First-principles data

With r²SCAN, we obtain for Hf3PtAl3Si2 (P-62m) a V/N of 16.6 Å^3/atom. With SCAN+rVV10, we obtain for Ba3STe2 (I4/mmm) a V/N of 39.9 Å^3/atom.